DFT results

At the harmonic transition-state theory on rev-vdW-DF2 level, the reaction Ir(Cp)* + H* → Ir* + CpH* on Ir(211) (remark: this method missed its lab check on barriers; the saddle is mainly another motion than the bond's breaking) shows a common logarithm of the rate constant of the forward reaction in s⁻¹ per site, at 200 °C and unit coverages of -4.6, a common logarithm of the rate constant of the forward reaction in s⁻¹ per site, at 300 °C and unit coverages of -1.7, a common logarithm of the rate constant of the forward reaction in s⁻¹ per site, at 400 °C and unit coverages of 0.4 and a log10 of the backward rate constant in site⁻¹ s⁻¹ at 300 °C and unit coverages of 2.1.

At the HSE06 (partly with r2SCAN force constants) + T-matrix level, the point defect W_Si in 4H-SiC (4H phase, k-type Si position, uncharged defect, 2 unpaired e⁻) (remark: not checked against measurements; leaves out scattering by the defect's spin or reorientation; from a small supercell, whose images affect the defect strongly) shows a resonance frequency for phonon scattering of 2.6 THz.

At the transition-state theory with Eckart tunneling on r2SCAN-D4//ωB97X-D3(BJ) level, the gas-phase reaction HfCpCl3 + Si(OOH)(OSiH3)3 → Hf(OOSi(OSiH3)3)Cl3 + CpH (second reactant: a molecular model of a hydroperoxide; surface modeled: silica) (remark: not checked against measurements; another of the model's groups binds in the highest saddle, which may lie too low; part of the path wasn't followed, so the barrier may be higher) shows a log10 k_HPL at 100 °C (k in cm³/molecule/s) of -21.4, a log10 k_HPL at 200 °C (k in cm³/molecule/s) of -20.8, a log10 k_HPL at 300 °C (k in cm³/molecule/s) of -20.3 and a log10 k_HPL at 400 °C (k in cm³/molecule/s) of -19.9.

At the harmonic transition-state theory on RPBE//rev-vdW-DF2 level, the loss of one I atom from adsorbed SiHI2 to the Mo(321) surface, leaving SiHI* and I* (remark: no saddle, as the path falls straight to the products; a reactant or product has no intact minimum; further bonds break past the saddle) shows a log10 of the backward rate constant in site⁻¹ s⁻¹ at 300 °C and unit coverages of 9.6.

At the LAK on r2SCAN geometries level, a Zn atom (bonded to 5 O; to 4 O without the defect; 3.89 Å from the defect) at interstitial H (charge -1; as a hydroxyl; nearest metals In at 2.6 Å, Zn at 2.6 Å, Ga at 3.0 Å, Ga at 3.0 Å and Ga at 3.1 Å) in a-InGaZnO4 (low density, 5.24 g/cc) (remark: such values missed their lab check; a learned potential made the glass; metals trap two of the electrons, and in HSE06 such forms are almost never as stable as charge +1; the sign means little, as η is near 1) shows a QCC C_Q for Zn-67 of -22.4 MHz.

According to PBEsol at r2SCAN's lattice, interstitial C in diamond cubic Si (Fd-3m) (charge +1, C2v symmetry, local vibrational mode: the 2nd highest of 2) has a vibrational wavenumber in the harmonic approximation using a cell with 64 sites of 882 cm^-1.

According to dielectric-dependent range-separated hybrid r2SCAN, free-standing monolayer PdSe2 (pentagonal) (remark: such values missed their lab check) has a valence-band-maximum energy with respect to the vacuum level of -6.30 eV.

According to r2SCAN+rVV10, a vacuum-separated Hf0.5Zr0.5O2 (011) slab containing 8 cation planes and constructed from the non-centrosymmetric orthorhombic structure (space group Pca2_1) (c as the polar axis, Hf layers alternating with Zr layers, each surface carrying 1 adsorbed H2O per 37 Å²) (remark: not checked against measurements; it may have no barrier to the lower form; sensitive to the arrangement of H; only metastable) has a vacuum level difference between the polar faces (positive minus negative) of -2.01 eV.

According to r2SCAN+rVV10, the band of the O-H stretch of hydrogen-bonded OH bonded to Si (one mode per cell) at the reacting site after the step Mo(CO)6 → Mo(CO)5* + CO on α-cristobalite SiO2(101) with a single-silanol density of 4.9 nm⁻² (supercell cross-section 1.6 nm²) (remark: such values missed their lab check in r2SCAN+rVV10; the product may have lower forms; rough for a hydrogen-bonded group) has an anharmonicity-corrected wavenumber (Morse model) of 3513 cm^-1.

According to r2SCAN+rVV10, acetone adsorbed on fluorinated α-Al2O3(0001), with 15.3 bridging F per nm² (coverage 0.73 per nm², intact) has a net QTAIM charge of the adsorbate of 0.02 e and an E_vac(after adsorption) − E_vac(before adsorption) of -0.24 eV.

At the r2SCAN+rVV10//rev-vdW-DF2 level, the loss of one H atom from adsorbed CNH2 to the Si/Ti-terminated Ti5Si3(0001) surface, leaving CNH* and H* (remark: not checked against measurements; run without spin, with rev-vdW-DF2's change with spin added; the program warned about an electronic state) shows a reaction energy for separately adsorbed reactants and products of -1.47 eV.

According to r2SCAN-D4//ωB97X-D3(BJ), the gas-phase dissociation APTES → CH3CH2OSi(CH2CH2)(OCH2CH3)2 + CH2NH2 (parent molecule: (3-aminopropyl)triethoxysilane) (remark: not checked against measurements) has a ΔE_diss(0 K) of 2.99 eV.

At the r2SCAN+rVV10//rev-vdW-DF2 level, the reaction SiH3CH2CHCH2* → SiH2CH2CHCH2* + H* on Ni-terminated δ-Ni2Si(100) (axes b < a < c) (remark: the same calculation in rev-vdW-DF2 missed its lab check; it probably has a faster way to split) shows an activation barrier relative to the adsorbed reactant of 0.02 eV and an Ea,app (from the gas-phase reactant) of -3.17 eV.

According to r²SCAN, the Ti_Hf-O_i complex in monoclinic HfO2 (#14) (charge 0, at a 3-fold site of O, C1 symmetry, atom: the defect's O, with 1 O and 2 Hf as neighbours) has an ωE (stiffest axis, all other atoms clamped) of 671 cm^-1, an Einstein-oscillator wavenumber ν̃_E for one atom vibrating along its second-stiffest axis in an otherwise rigid lattice of 453 cm^-1 and a single-atom vibrational frequency in the softest direction with all other atoms frozen of 288 cm^-1.

At the ωB97M-V/SMD//B3LYP-D4 with 12 explicit outer waters level, the reaction [Al(HO2)(H2O)5]²⁺ + HO2⁻ ⇌ [Al(HO2)2(H2O)4]⁺ + H2O in aqueous solution (ligand, in any protonation state: peroxide) (remark: this method missed its lab check; the method's mean absolute error on like measurements is 1.8 log units) shows a lg K for complex formation at 25 °C of 2.9 and a standard free energy of reaction (ΔG°_r, 25 °C) of -16.3 kJ/mol.

According to ωB97M(2)//PBE0-D3(BJ), the gas-phase reaction [SnBr4]2 → 2 SnBr4 (remark: the dimer is a loose pair) has an enthalpy of dissociation at 298 K of 14.2 kJ/mol.